Computed values

monoclinic Au₂Ag₇Ga₂ (1 1 0) surface (C2/m), 4.6 Å film | DFT-PBEsol | density of states within about 0.2 eV of the Fermi energy 0.351 states/eV per atom
tetragonal SrAuP (1 0 0) surface (I4̄m2), 8.6 Å film | DFT (LDA) | density of states within about 0.2 eV of the Fermi energy 0.449 states/eV per atom
TiRhAs, (110) film, about 8 Å thick (on the ordered crystal's own axes), with Bi for the outermost As | WC | density of states within about 0.2 eV of the Fermi energy 0.484 states/eV per atom
rhombohedral BaCuZn₂ (112̄0) surface (R3̄m), 6.4 Å film | SOGGA | density of states within about 0.2 eV of the Fermi energy 0.708 states/eV per atom
tetragonal Pu₂Ni₂Sn (1 0 0) surface (P4/mbm), 7.0 Å film | hybrid DFT (HSE06) (remark: not the ground state) | density of states within about 0.2 eV of the Fermi energy 0.423 states/eV per atom | spin polarisation in the vicinity of the Fermi level 44.86 % | largest single-site spin moment (m_max) 4.878 Bohr magnetons
monoclinic ordered WSe₁.₅Te₀.₅ (Pm) | DFT (LDA) | density of states within about 0.2 eV of the Fermi energy 0.186 states/eV per atom
rhombohedral Ta₂NbCo₉ (0001) surface (R3̄m), 12.3 Å film | DFT (r2SCAN) | density of states within about 0.2 eV of the Fermi energy 0.407 states/eV per atom | spin polarisation in the vicinity of the Fermi level -44.69 % | largest single-site spin moment (m_max) 1.404 Bohr magnetons
beta-Cr₂N (101̄0) surface, 12.3 Å film | DFT (LDA) | density of states within about 0.2 eV of the Fermi energy 0.956 states/eV per atom
rhombohedral CaCu₂Si (101̄0) surface (R3̄m), 3.5 Å film | DFT-PBEsol | density of states within about 0.2 eV of the Fermi energy 0.406 states/eV per atom
TaNbGe (Pnma), (001) surface, 8.4 Å film | hybrid DFT (HSE06) | density of states within about 0.2 eV of the Fermi energy 0.342 states/eV per atom
tetragonal MgIr₈ (1 1 0) surface (I4/mmm), 11.5 Å film | hybrid DFT (HSE06) | density of states within about 0.2 eV of the Fermi energy 0.773 states/eV per atom
hexagonal UPtAl (101̄0) surface (P6̄2m), 17.8 Å film | DFT-PBEsol | density of states within about 0.2 eV of the Fermi energy 1.936 states/eV per atom | spin polarisation in the vicinity of the Fermi level 67.94 % | largest single-site spin moment (m_max) 2.211 Bohr magnetons
orthorhombic Hf₃Pt₂PdZnIn₂ (0 1 0) surface (Amm2), 19.3 Å film | hybrid DFT (HSE06) | density of states within about 0.2 eV of the Fermi energy 0.368 states/eV per atom
trigonal SrPtPdO₆ (112̄0) surface (P312), 10.4 Å film | DFT (r2SCAN) | density of states within about 0.2 eV of the Fermi energy 0.855 states/eV per atom
HfPd8Al2 (Immm), (010) surface, 10.3 Å film | DFT (r2SCAN) | density of states within about 0.2 eV of the Fermi energy 0.302 states/eV per atom
tetragonal Nb₅Mo₄ (1 1 0) surface (I4/mmm), 6.8 Å film | DFT-PBEsol (remark: doubtful) | density of states within about 0.2 eV of the Fermi energy 1.148 states/eV per atom